DFT results

amorphous InGaZnO4 generated with a cooling rate of 3 K/ps, O atom (bonded to 3 In and 1 Zn; 3.99 Å from the defect) at an O vacancy holding one H (charge -1; as H on metal; the missing O was bonded to 2 Ga and 1 Zn; nearest metals Zn at 1.4 Å, Ga at 1.4 Å, Ga at 2.0 Å, Zn at 3.4 Å and Zn at 3.7 Å) / r2SCAN (remark: not checked against measurements; a learned potential made the glass; it may ionize in a larger cell; metals trap two of the electrons, and in HSE06 such forms are almost never as stable as charge +1; without the cell's charged background, about 0.2 eV higher per unit of positive charge; with the core hole its sign may differ) / initial-state O 1s core-level shift (CLS) from the mean O binding energy in the defect-free film 0.30 eV / O 1s binding energy shift without final-state effects, relative to the same atom in the absence of the defect -0.05 eV